According to B2GP-PLYP-D3(BJ)//ωB97X-D3(BJ), the gas-phase dissociative electron attachment e⁻ + SiEt(NMe2)3 → SiEt(NMe2)2⁻ + NMe2 (remark: not checked against measurements) has a thermochemical threshold at 0 K of 3.25 eV.

According to rev-vdW-DF2, the band of the scissor of SiH2 bonded to Cl and Si (one mode per cell) at the reacting site after the step SiH2Cl2(g) → SiH2Cl* + Cl* (at two bonded surface atoms (bare Si and bare Si)) on otherwise H-covered Si(110) (1.3 nm² cell) (remark: the product may have lower forms) has a vibrational frequency in the harmonic approximation of 884 cm^-1.

According to r2SCAN+rVV10, a free-standing (111) film of 5 cation layers cut from non-polar orthorhombic (Pbcn) HfO2 (indexed on a 4.9 × 5.7 × 5.2 Å cell, bare) (remark: not checked against measurements) has a mean metal–ligand bond distance ⟨d⟩ in metal layer 1 numbered from the surface and averaged over the two faces of 2.046 Å, a mean metal–ligand bond distance ⟨d⟩ in metal layer 2 numbered from the surface and averaged over the two faces of 2.080 Å and a mean metal–ligand bond distance ⟨d⟩ in metal layer 3 numbered from the surface and averaged over the two faces of 2.079 Å.

According to RPBE, titanium at the coincidence-lattice interface between Ru(0001) and the N-terminated (0001̄) face of wurtzite-structure AlN (1 solute per 0.76 nm², 4:3 surface unit cell match, twist angle 30°, AlN strain 0.5% and 0.5%) (remark: the same calculation in r2SCAN missed its lab check; an idealized interface, with no sites tried inside the AlN) has a change in ideal work of separation per segregant atom, Rice-Wang thermodynamic model, segregant on the Ru fracture surface (negative if embrittling) of 1.21 eV.

At the HSE06 ΔSCF level, a Hf atom (bonded to 7 O at 2.03 to 2.22 Å; 6.1 Å into the amorphous Hf0.5Zr0.5O2 from the interface) in a stack of a-Hf₀.₅Zr₀.₅O₂/a-SiO₂ stack (remark: atoms' shifts narrowly missed their lab check; one small model of the interface; the frozen core made Hf's shifts 21% too large in test molecules) shows a Hf 4f chemical shift from the average binding energy in the bulk-like region of the amorphous Hf₀.₅Zr₀.₅O₂ of -0.14 eV.

At the optB86b-vdW level, a parallel bilayer of HfS2 on H-MoTe2 in AbA AbC stacking (stacking listed bottom to top, anions in uppercase, layers strained to a common in-plane lattice constant) (remark: not checked against measurements; rough, as the gap is nearly or fully closed) shows a dipole potential step (upper vacuum relative to lower vacuum) of -342.6 mV.

At the r2SCAN meta-GGA level, an interstitial Cu atom in sp²-bonded a-BN (q = +1, midgap Fermi level, mean over the most stable site in each supercell) (remark: not checked against measurements; the glass is a bond-switching model; the guest binds to a flaw of the glass in some cells; the glass settled further in some cells) shows an E_sol (ref. bulk Cu) of 0.81 eV and a formation energy with μ_Cu set to the energy of an isolated Cu atom of -3.09 eV.

At the r2SCAN+rVV10 level, the reaction Mo(PhEt)2 → C16H19Mo* + H* (by C-H scission; Mo(PhEt)2 = bis(ethylbenzene)molybdenum) at a full inhibitor layer of pyridine (bound by pyridine → C5H4N* + ½ H2; 4.6 per nm²) on Mo(110) (clean surface) (A = 1.54 nm² per cell) shows a partial charge of the reacting Mo atom at the transition state from Bader analysis of 0.27 e, a partial charge of the reacting C atom at the transition state from Bader analysis of -0.25 e and a partial charge of the reacting H atom at the transition state from Bader analysis of -0.17 e.

At the dielectric-dependent range-separated hybrid r2SCAN level, As-for-Sn substitution in a freestanding 1T-phase SnS₂ monolayer shows a charge state with the lowest formation energy at midgap EF of 0.00 e, a q_max (stable charge states) of 1 e and a minimum stable charge state of -1 e.

According to HSE06 on r2SCAN geometries, an In atom (bonded to 5 O; to 6 O without the defect; 3.34 Å from the defect) at an O vacancy holding one H (charge -1; as H on metal; the missing O was bonded to 3 In and 1 Ga; nearest metals In at 1.8 Å, In at 2.4 Å, Ga at 2.6 Å, In at 3.5 Å and In at 3.6 Å) in a-In–Ga–Zn–O with cation ratio In:Ga:Zn = 2:1:1 (remark: such values missed their lab check, which had only other elements; a learned potential made the glass; it may ionize in a larger cell; metals trap two of the electrons, and in HSE06 such forms are almost never as stable as charge +1; includes a lasting rearrangement of the glass; the sign means little, as η is near 1) has a ¹¹⁵In NMR quadrupolar coupling parameter C_Q of 276 MHz.

According to ωB97M-V/SMD//B3LYP-D4, the aqueous cleavage of the Si-O bond of Si(OSiH3)2(CH3)-OSiH3 (a cluster model of a low-k organosilicate) by water (helped by F⁻) (3 additional explicit waters, etchant concentration 1 mol/L, direct mechanism with no adduct formation, alternative to the lowest-energy path located) (remark: this method missed its lab check) has a Gibbs free energy of activation ΔG‡ at 25 °C for the greatest climb from the reactants or any previously reached minimum of 109.9 kJ/mol.

At the PBEsol on r2SCAN+rVV10 geometries level, the short-circuited TiN(111)/Pca2_1-Hf₀.₅Zr₀.₅O₂(001)/TiN(111) heterostructure with each electrode terminated by its Ti plane (monodomain ordered-alloy film 8 cation layers thick, rock-salt TiN strained into registry with it, atomically sharp interfaces, cubic fluorite taken as zero polarization, O added to the top interface at 1/6 per outermost cation, Pup state (toward the top electrode)) (remark: not checked against measurements; sensitive to spin) shows a normal component of the electric field within the film (negative if directed against the polarisation) of 0.1 MV/cm.

According to transition-state theory on optB88-vdW//r2SCAN+rVV10 (no better than guessing on published processes), the initial uptake of HfCl4 after the inhibitor (dimethylamino)trimethylsilane (100 Pa; a layer with a one-molecule gap in each cell wherever it stays) on bare Mo(110) surface relative to amorphous SiO₂ with 4.1 OH nm⁻² (10 Pa precursor partial pressure) (remark: r2SCAN+rVV10 missed its lab check on sticking probabilities; first steps on ideal surfaces, not a film's selectivity; one patch of a glass that a learned potential made; the slab has a lower form; this approach missed its lab check on selectivity; uptake on Mo(110) may be too high; uptake on SiO2 may be too high) has a log10(R_Mo(110)/R_SiO₂) for uptake at 150 °C of 0.4 and a log10(R_Mo(110)/R_SiO₂) for uptake at 250 °C of 1.0.

According to CCSD(T)//ωB97X-D3(BJ), neutral loss of CO on electron ionization of gaseous PtBr₂(CO) (products: PtBr₂⁺ + CO + 2 e⁻) (remark: not checked against measurements; a ground state's spin is unsure) has a thermochemical threshold at 0 K of 11.66 eV.

At the transition-state theory on r2SCAN-D4//PBE0-D3(BJ) level, the gas-phase reaction Zn(iPr)2 + HF → Zn(iPr)F + C3H8 (remark: not checked against measurements; the barrier from the reactants' complex may be much higher) shows a log10 of the pseudo-first-order rate constant in s⁻¹ at 100 Pa of co-reactant and 200 °C of 1.2, a log10 of the pseudo-first-order rate constant in s⁻¹ at 100 Pa of co-reactant and 300 °C of 1.5 and a log10 of the pseudo-first-order rate constant in s⁻¹ at 100 Pa of co-reactant and 400 °C of 1.7.

At the HSE06 hybrid DFT level, Ca_{Zr} in t-ZrO₂ (remark: a further charge may be stable) shows a highest thermodynamically stable charge state of 0.00 e and a lowest thermodynamically stable charge state of -2 e.